| Formula | Symmetry | System | Functional | Remark | Result |
|---|---|---|---|---|---|
| CdZn₂Te₃ | I4̄m2, No. 119 | applied [001]–[110] shear of +1.5% | GGA-PBEsol | - | mean NN distance 2.661 Å; shortest Zn–X distance (X in the first shell) 2.635 Å; longest Zn bond length in the first coordination shell 2.649 Å |
| SrCaZr2O6 | Pmm2 | - | SevenNet-l3i5 (machine-learned potential) | - | lowest zone-centre optic mode frequency (negative when imaginary) 77.47 1/cm |
| Zn₃STe₂ | Cm, No. 8 | - | GGA-PBE | - | lattice parameter a 7.253 Å; cell length b 12.57 Å; cell length c 7.253 Å; calculated density 5.145 g/cm³; mean NN distance 2.484 Å; angle between the a and c axes of the conventional cell 109.3 ° |
| ordered W₀.₈Mo₀.₂ | Fmmm, No. 69 | -1.5% (100) biaxial strain | GGA-PBE | - | density of states N(E) averaged over approximately EF ± 0.2 eV 0.498 states/eV per atom; energy difference ΔE with respect to the unstrained lattice 11.94 meV per atom; mean in-plane normal stress in the tension-positive convention -7.988 GPa |
| ordered Rb₀.₅Na₀.₅HO | Pm, No. 6 | - | GGA-PBE | doubtful | longest Rb bond length in the first coordination shell 3.551 Å |
| AgCrP2Se6 | - | sheet, +3.6% uniaxial strain in its plane, at right angles to a shortest lattice vector | r2SCAN meta-GGA | - | ionisation energy 5.63 eV |
| HfZrNbN3 | Imm2 | +0.75% biaxial strain in the (100) plane | DFT-LDA | - | density of states N(E) averaged over approximately EF ± 0.2 eV 0.341 states/eV per atom |
| Cd₃Hg₃Be₅ZnS₁₂ | P31m, No. 157 | -4.5% (0001) biaxial strain | HSE06@PBE | - | calculated band-gap energy 1.32 eV |
| ordered Ba₄BiAs₀.₅P₀.₅ | Amm2, No. 38 | - | GGA-PBE | - | density of states N(E) averaged over approximately EF ± 0.4 eV 0.607 states/eV per atom |
| D019 Ti3Ga | P63/mmc | +0.75% biaxial strain in the (0001) plane | PET-OMat-S (machine-learned potential) | without LO-TO splitting | highest phonon wavenumber at q = 0 (without LO–TO splitting) 268 1/cm |
| Ba2InTaO6 | P4/mmm | -0.5% biaxial strain in the (110) plane | GGA-PBE | - | calculated band-gap energy 0.72 eV |
| ordered Ba₀.₇₅Ca₀.₂₅MnO₃ | R32, No. 155 | - | PBE+U | - | mean atomic volume 12.3 Å^3/atom |
| KCr₃O₈ | C2/m, No. 12 | under uniaxial strain of +2% in the [001] direction | HSE06 hybrid DFT | - | calculated band-gap energy 2.37 eV |
| HfZr₂Nb₂N₅ | I4mm, No. 107 | - | GGA-PBEsol | - | lattice parameter a 3.159 Å; cell length c 22.41 Å; calculated density 9.162 g/cm³; mean NN distance 2.216 Å; shortest Nb–X distance (X in the first shell) 2.234 Å; longest Nb bond length in the first coordination shell 2.266 Å |
| Ag₆InSn | P4/mmm, No. 123 | - | DFT-LDA | - | mean atomic volume 17.4 Å^3/atom |
| CdSnO₂ | P4mm, No. 99 | at a pressure of 1 GPa | rev-vdW-DF2 | - | lowest zone-centre optic mode frequency (negative when imaginary) 112.2 1/cm |